Calculated properties

[PBEsol on HSE06 geometries] hexagonal lanthanum(III) oxide (No. 164), Ge_La defect, charge 0, spin 1/2, about C3v symmetry, nucleus: La with 7 O at 2.35 to 2.67 Å, 3.48 Å from the atom with the most spin, mean of 3 alike (remark: this charge is never the stable one; the isotropic part lacks core polarization): isotropic ¹³⁹La hyperfine coupling a = 20.6 MHz, axial ¹³⁹La hyperfine coupling b (A∥ = a + 2b) = 0.76 MHz